compound & symmetry & case & functional & result \\
\hline
ordered Ba$_{0.5}$Sr$_{0.5}$TiO$_3$ & #123 & -1% uniaxial strain along [110] & rigid-ion Morse (force field) & energy relative to the unstrained structure 0.583 meV atom⁻¹; axial stress under uniaxial loading (tensile positive) -1.506 GPa \\
ordered BaHf$_{0.5}$Zr$_{0.5}$O$_3$ & #225 & +1% biaxial strain in the (001) plane, other dimensions held & PBEsol & energy relative to the unstrained structure 3.371 meV atom⁻¹; mean in-plane stress (negative in compression) 3.940 GPa \\
Ru$_4$RhCoAl$_6$ & #99 & +2.25% biaxial strain in the (001) plane & PET-OMat-S (machine-learned potential) & energy relative to the unstrained structure 13.17 meV atom⁻¹; mean in-plane stress (negative in compression) 6.953 GPa \\
ordered Ta$_{0.5}$Nb$_{0.5}$P & #7 & +3% biaxial strain in the (001) plane & SevenNet-l3i5 (machine-learned potential) & energy relative to the unstrained structure 32.39 meV atom⁻¹; mean in-plane stress (negative in compression) 10.54 GPa \\